formula & case & theory & remark & relative decrease in lattice thermal conductivity κ$_{L}$ at room temperature [%] & defect-induced thermal resistivity at room temperature [m K/kW] \\
\hline
zincite (zinc monoxide) & Ag-for-Zn substitution (AgZn), direction-averaged, q = -1, n$_{def}$ = 1e20 cm⁻³, carrier-phonon scattering not included & PBEsol (partly with r2SCAN force constants) + T-matrix and Boltzmann transport & the same calculation in r2SCAN missed its lab check on dopants that give free carriers; the defect's scattering is probably a little low; rough, as an atom is too loosely held to be harmonic & 46 & 18 \\